{"formula": "Ta₂Nb₂WC₅", "sg": "No. 166", "xc": "PET-MAD-S 1.6 (machine-learned potential)", "lowest optical phonon at the zone centre (negative if imaginary) [cm⁻¹]": 64.36}